Simulation summary

isotropic Eliashberg theory in PBEsol run on La4AlCl3 (lanthanum aluminum chloride) (Pm-3m) finished: superconducting critical temperature Tc from the isotropic Eliashberg equations = 0.4 K